Computed values

Formula & System & Functional & Remark & Result \\
\hline
alpha-aluminum(III) oxide & La_{Al}–Ge_{Al} & PBE0 & some electrons of Ge_Al–La_Al(-3) may be the host's own; some electrons of Ge_Al(-3) may be the host's own & E_bind for (Ge_{Al}-La_{Al})′′′ from Ge_{Al}′′′ + La_{Al}^× (positive if bound) 0.94 eV \\
alpha-quartz silicon(IV) oxide & Mg_{Si}–Al_{Si} & HSE & the host may rearrange around Mg_Si(0) & E_bind for (Al_{Si}-Mg_{Si})′ from Al_{Si}′ + Mg_{Si}^× (positive if bound) 0.93 eV \\
A-lanthanum sesquioxide & Vac_{La}–Al_{La} & HSE & Al_La–v_La can rearrange into a lower defect & E_bind for (Al_{La}-Vac_{La})′′′ from Al_{La}^× + Vac_{La}′′′ (positive if bound) 0.26 eV \\
gallium mononitride (GaN) & Sn_{Ga}–S_{N} & HSE & - & E_bind for E_F at the VBM (positive if bound) -0.90 eV; E_bind for E_F at midgap (positive if bound) -0.90 eV; E_bind for E_F at the CBM (positive if bound) -0.75 eV; E_bind for neutral defects (positive if bound) -0.75 eV \\